First-principles data

Calculations on Cr₂Cs₆O₇ in No. 14 with r2SCAN+U yield a theoretical bandgap of 2.0 eV.

With r2SCAN, we obtain for GaLaO₄Sr in No. 63 a theoretical bandgap of 3.8 eV.